DFT results

Au3SnNb8C4 (space group Imm2) was studied in hybrid DFT (HSE06), where its E_form equals -0.56 eV/atom.
Within r2SCAN+D4, Sb3AsSe6 (space group P2_1/m) (remark: doubtful: it includes the strain energy of another functional's geometry) is found to have an E_form of -0.21 eV/atom.
Zr2Hf (space group P6/mmm) was studied in BLYP (remark: doubtful: it includes the strain energy of another functional's geometry), where its E_form equals -0.01 eV/atom.
Within DFT (PBEsol), NiMo4Ta5 (space group P4/mmm) is found to have an E_form of -0.17 eV/atom.
Ba3Sr3BiSb2Cl3 (space group Cm) was studied in rMS-RPBEl (remark: doubtful: it includes the strain energy of another functional's geometry), where its E_form equals -1.54 eV/atom.
Within PET-OMAD-S+D3(BJ) (machine-learned potential), Rb5KBr6 (space group Cm) is found to have an E_form of -1.96 eV/atom.
Lu6In2O (space group Fm-3m) was studied in DFT (PBEsol), where its E_form equals -0.88 eV/atom.
Within DFT (LDA), ZnIrLa (space group P-6m2) (remark: doubtful: it includes the strain energy of another functional's geometry) is found to have an E_form of -0.48 eV/atom.
Within SevenNet-l3i5 (machine-learned potential), Ta6Nb (space group C2/m) is found to have an E_form of 0.00 eV/atom.
Within DFT (LDA), Sc4Te3SeCl4 (space group Fmm2) (remark: doubtful: it includes the strain energy of another functional's geometry) is found to have an E_form of -1.88 eV/atom.
Within DFT (LDA), GaIn2Al5Sb4As4 (space group P1) (remark: doubtful: it includes the strain energy of another functional's geometry) is found to have an E_form of -0.06 eV/atom.
Within r2SCAN+SOC, NbZr2Hf2N5 (space group I4mm) (remark: doubtful: it includes the strain energy of another functional's geometry) is found to have an E_form of -1.76 eV/atom.
Within PET-OMat-S (machine-learned potential), Mg2TeS5 (space group C2/c) is found to have an E_form of -0.56 eV/atom.
Y3PtZn2 (space group P-3m1) was studied in r2SCAN+SOC, where its E_form equals -0.71 eV/atom.
Within DFT (PBEsol), Al5Ni2Rh2Ir (space group R3m) is found to have an E_form of -0.87 eV/atom.
AlHg2AgS4 (space group Ama2) was studied in PET-OMat-S (machine-learned potential), where its E_form equals -0.39 eV/atom.
AuPdSrSi2 (space group I-4m2) was studied in DFT (PBEsol), where its E_form equals -0.67 eV/atom.
Within hybrid DFT (HSE06), Hg3CdAs8 (space group C222) (remark: doubtful: it includes the strain energy of another functional's geometry) is found to have an E_form of -0.04 eV/atom.
Within DFT (PBEsol), Cu8CaBaP4 (space group C2/m) is found to have an E_form of -0.41 eV/atom.
Hg5Se3Te2 (space group Imm2) was studied in DFT (r2SCAN), where its E_form equals -0.22 eV/atom.
Sc3YSb3Te (space group Amm2) was studied in DFT (PBEsol), where its E_form equals -1.10 eV/atom.
thenardite-type cadmium orthosilicate was studied in r2SCAN+D3(BJ)-ATM (remark: doubtful: it includes the strain energy of another functional's geometry), where its E_form equals -2.10 eV/atom.
ZnCu2Pt6 (space group Fmmm) was studied in DFT (LDA) (remark: doubtful: it includes the strain energy of another functional's geometry), where its E_form equals -0.17 eV/atom.
MoTi2ZrGe8 (space group C222) was studied in DFT (PBEsol), where its E_form equals -0.47 eV/atom.
Ir2B3 (space group P6_3/mmc) was studied in r2SCAN+D3(BJ)-ATM, where its E_form equals -0.15 eV/atom.
Al3Mo4SiGe4 (space group Imm2) was studied in r2SCAN+rVV10, where its E_form equals -0.23 eV/atom.
Within DFT (r2SCAN), VTi (space group P4/nmm) is found to have an E_form of 0.05 eV/atom.
Within hybrid DFT (HSE06), ZnHg2Cd2Te5 (space group I-4m2) is found to have an E_form of -0.47 eV/atom.
Within DFT (r2SCAN), VSnS2Se2 (space group Pm) (remark: doubtful: it includes the strain energy of another functional's geometry) is found to have an E_form of -0.62 eV/atom.
Within hybrid DFT (HSE06), Cd2Mg4YLa (space group P4/mmm) is found to have an E_form of -0.19 eV/atom.
NbMo3Co4Si4 (space group Pm) was studied in PET-OMat-S (machine-learned potential), where its E_form equals -0.56 eV/atom.
Ru2LaGe2 (space group I4/mmm) was studied in PET-OMat-S (machine-learned potential), where its E_form equals -0.67 eV/atom.